| crystal | symmetry | theory | result |
|---|---|---|---|
| Ca3Rh2Ag | P4/mmm | DFT (r2SCAN) | occupation n_4d per Rh atom 9.0; centre of gravity of the occupied Rh 4d states with respect to the Fermi energy -1.53 eV; occupation n_4d per Ag atom 9.9; centre of gravity of the occupied Ag 4d states with respect to the Fermi energy -4.89 eV |
| CuPdNiTi | I-4m2 | DFT (r2SCAN) | C<sub>abs</sub>/V of a small sphere in water (400–700 nm) 9.8 μm²/μm³; C<sub>abs</sub>/V of a small sphere in water (700–1350 nm) 3.0 μm²/μm³ |
| Sr<sub>2</sub>BaAs<sub>2</sub> | P-3m1 | r2SCAN+rVV10 | C11 61.9 GPa; C12 29.4 GPa; C13 26.6 GPa; C33 30.5 GPa; C44 27.5 GPa; C14 -4.8 GPa |
| GeIrTe | P2<sub>1</sub> | hybrid DFT (HSE06) | theoretical lowest direct bandgap 1.29 eV; theoretical E<sub>g</sub>^SOC 0.81 eV; theoretical E<sub>g</sub>^dir (with SOC) 1.14 eV |
| SrAlGeF | P4/nmm | DFT (r2SCAN) | ε″ (interband, 0.5 eV) 1.2; ε″ (interband, 0.75 eV) 0.04; ε″ (interband, 1 eV) 0.12; ε″ (interband, 1.25 eV) 0.56; ε″ (interband, 1.5 eV) 1.3; ε″ (interband, 2 eV) 1.4 |
| AlIrRhSc | F-43m | DFT (r2SCAN) | Fermi-level DOS including spin-orbit effects 0.09 per eV per atom; cohesive energy with SOC 5.93 eV atom⁻¹ |
| MnTi<sub>4</sub>Hf | C2/m | DFT (r2SCAN) | ρλ along the worst axis 23.5 ×10⁻¹⁶ Ω m² |
| Zn<sub>4</sub>KAs<sub>3</sub> | R-3m | r2SCAN + spin-orbit coupling | valence-band spin-splitting energy 0.00 meV; linear-in-k valence-band spin-splitting parameter 0.00 eV Å; conduction band spin-splitting energy 0.00 meV; spin-splitting coefficient α for conduction electrons 0.00 eV Å |